K solute atom at the [001] symmetric tilt Σ5 (310) grain boundary in face-centred cubic Au, one segregated atom for every 0.54 nm² of boundary | r2SCAN meta-GGA (remark: this method missed its lab check) | minimum segregation energy over all sites, relative to a substitutional site in bulk Au (negative if bound): -1.30 eV